When Al-site Ga near the a-Al2O3/a-InGa3Zn2O8 interface (interface 2, depth 0.3 Å into a-Al2O3, 4 oxygen neighbors) is calculated with TASK (remark: one site in one model; one charge is only metastable; the glass itself may hold the carrier; involves a charge at which the stack's own anions bond to each other; the same calculation in HSE06 missed its lab check), the transition level above valence band of amorphous InGa3Zn2O8 (+2/+1) is 0.00 eV and the transition level above valence band of amorphous InGa3Zn2O8 (+2/0) is -0.07 eV.